r2SCAN+rVV10 run on hydroxylated α-cristobalite SiO2(101) (single silanols, 4.9 OH/nm²), band of the C-H stretch of CH bonded to two C and O (one mode per cell) at the reacting site after the step O-HfCl3* + iPrOH → O-HfCl2(OiPr)* + HCl (earlier: HfCl4 binds at O-H and loses Cl as HCl), 1.6 nm² cell (remark: the product may have lower forms) finished: average length of the stretching bonds = 1.098 Å, axial component of the bond's Cartesian interatomic force constant = 28.4 eV/Å²